DFT results

Task: estimate the SevenNet-0 (machine-learned potential) result for Mn<sub>2</sub>VNb (space group P4/mmm) (remark: without LO-TO splitting).
Answer: highest phonon wavenumber at q = 0 (without LO–TO splitting) 244 cm⁻¹

Q: What does DSH give for Pb-site Ga in PbCsBr<sub>3</sub> (space group R-3c) (on 1 of 6 sublattice sites) (remark: doubtful)?
A: The theoretical largest gap near E<sub>F</sub> is 1.009 eV, the total spin magnetic moment of the cell is 0.500 Bohr magnetons and the maximum site-projected spin moment is 0.200 Bohr magnetons.

Q: What does PBEsol give for Cd4HgS4Se (space group Imm2)?
A: The volume is 25.5 A^3/atom.

Q: What does HSE12 give for ordered LaRuSn<sub>0.25</sub>Ge<sub>0.25</sub>Si<sub>0.5</sub> (space group I4mm)?
A: The theoretical E<sub>gap</sub> is 0.00 eV.

Q: What does r2SCAN give for ZnMgSiO<sub>4</sub> (space group P2/m) (remark: doubtful)?
A: The harmonic mean of the directional hole effective masses is 2.749 m_0.

Q: What does optB88-vdW give for a neutral F vacancy (site 2 of 2) in KBaVF6 (space group P3m1) (27-atom cell, from the pure elements) (remark: doubtful: it includes the strain energy of another functional's geometry)?
A: The formation energy is 5.57 eV.

Task: estimate the r2SCAN result for SrCaMgPBi (space group Cmc21).
Answer: volume 29.4 A^3/atom

Q: What does HISS give for stannite-type InMn<sub>2</sub>CuSe<sub>4</sub>?
A: The theoretical largest gap near E<sub>F</sub> is 2.371 eV, the theoretical energy of the lowest unoccupied state relative to the highest occupied state is 2.371 eV and the maximum site-projected spin moment is 4.569 Bohr magnetons.

Q: What does r2SCAN give for a PtCo<sub>2</sub>Fe(110) slab (space group P4mm) (t<sub>film</sub> = 5.6 Å)?
A: The E<sub>vac</sub> − E<sub>F</sub> is 4.84 eV.

Q: What does rVV10 give for Ti substituting for Ta (site 2 of 2) in 4Hb-TaSe2 (space group P63/mmc) (1 in 12)?
A: The electronic DOS in a window of about ±0.4 eV centered on the Fermi energy is 0.556 states/eV per atom and the spin polarization around the Fermi energy is 2.01 %.

Task: estimate the HSE06 result for Zr substituting for W in WZnAl2 (space group I-4m2) (1 in 9).
Answer: electronic DOS in a window of about ±0.4 eV centered on the Fermi energy 0.183 states/eV per atom

Task: estimate the r2SCAN result for ScBi<sub>3</sub>O<sub>6</sub> (space group R-3).
Answer: volume 16.0 A^3/atom

Task: estimate the r2SCAN result for a neutral Co vacancy in MnCo2Si (space group P4/mmm) (32-atom cell).
Answer: electronic DOS in a window of about ±0.4 eV centered on the Fermi energy 0.399 states/eV per atom, total spin magnetic moment of the cell 37.08 Bohr magnetons and maximum site-projected spin moment 3.241 Bohr magnetons

Task: estimate the SevenNet-0 (machine-learned potential) result for Fe-site Pd (4-fold site) in Fe<sub>5</sub>B<sub>2</sub>Si (space group Fmmm) (on 1 of 20 sublattice sites).
Answer: substitutional energy 1.45 eV

Q: What does PBEsol give for Ga<sub>4</sub>CuRh<sub>3</sub>La<sub>2</sub> (space group P-4m2)?
A: The formation energy is -0.68 eV atom⁻¹.

Task: estimate the PBEsol result for a film with its surfaces parallel to the (001) planes of ZnPdYb (~8 Å thick) (remark: doubtful).
Answer: electronic DOS in a window of about ±0.2 eV centered on the Fermi energy 2.548 states/eV per atom